| compound | system | method | remark | ¹⁷O quadrupole coupling constant [MHz] |
|---|---|---|---|---|
| m-hafnium(IV) oxide | Ta_Hf-N_O complex, charge -1, spin 1/2, on the O site with 4 Hf at a mean 2.20 Å, about C1 symmetry, nucleus: O with 2 Hf at 2.03 to 2.12 Å and 1 Ta at 2.09 Å, 2.09 Å from the atom with the most spin | r2SCAN on HSE06 geometries | the sign means little, as η is near 1 | -1.27 |